HSE gives a gallium-on-lead substitution (next to 4 Se and 2 Te) in SnPb3Se3Te (No. 38) (1 out of 12) a calculated energy separation between the highest filled and lowest empty states of 0.000 eV.
DFT-LDA gives SbPS4 (110) (No. 20) (10.9 Å thick film) (remark: doubtful: the cells may differ in a second way, such as a distortion that only some of them made, so their differences needn't come from the stated change) an E_vac − E_CBM of 4.33 eV.
HSE predicts that neutral vanadium on the titanium site in V2TiBaO8 (No. 12) (supercell of 48 atoms) has a calculated energy separation between the highest filled and lowest empty states of 2.691 eV, a total spin magnetic moment of the cell of 1 μ_B and a maximum site-projected spin moment of 0.838 μ_B.
HSE predicts that neutral cobalt on the tin site in BiSnCoLa4 (No. 11) (28-atom supercell, referenced to the pure elements) (remark: doubtful: it includes the strain energy of another functional's geometry) has a ΔEf of 4.25 eV.